nitrided SiO2 on Si(110), model's 16 Si atoms bonded to three Si and one O in the Si in a stack / PBEsol on HSE06 geometries (remark: atoms' shifts narrowly missed their lab check; one small model of the interface; the frozen core made Si's shifts 12% too large in test molecules) / mean initial-state Si 2p binding-energy shift (relative to the mean line inside the Si): 0.29 eV / lowest initial-state Si 2p binding-energy shift (relative to the mean line inside the Si): -0.02 eV / highest initial-state Si 2p binding-energy shift (relative to the mean line inside the Si): 0.49 eV